First-principles data

Q: What does r2SCAN+rVV10 give for MoCl5 adsorbed on a full inhibitor layer of (dimethylamino)trimethylsilane (bound by SiMe3(NMe2) → SiC5H14N* + ½ H2; 2.0 per nm²) on bare Rh(111) (0.99 nm² cell) (remark: r2SCAN+rVV10's magnetism here may be an artefact; the inhibitors move aside, over an unknown barrier)?
A: The shortest distance from the molecule's Cl to the surface's Rh is 2.34 angstrom, the shortest distance from the molecule's Mo to the surface's Rh is 2.48 angstrom, the precursor Mo height relative to the top of the undisturbed layer (highest heavy atom) is -2.7 angstrom and the net Bader charge of the adsorbed molecule is -1.04 e.